loss of one H atom from adsorbed CCHCH2CO to the Ru(0001) surface, leaving CCHCHCO* and H* by rev-vdW-DF2 (remark: not checked against measurements) → energy change of the surface reaction, each species adsorbed on its own -0.45 eV
elementary step AlBr2Cl* → AlBrCl* + Br* at the Al/Sc-terminated (111) surface of Al3Sc by rev-vdW-DF2 (remark: this method puts whole depositions too far uphill) → energy change of the surface reaction, each species adsorbed on its own -0.21 eV